formula  symmetry  case  theory  N(E) within ~0.2 eV of EF [states/eV per atom]
SrIrZn₂  P6₃/mmc  -  HSE06  0.449
Ir₂NiGe₄  C2/m  (110) facet, 10.1 Å slab  r2SCAN  0.438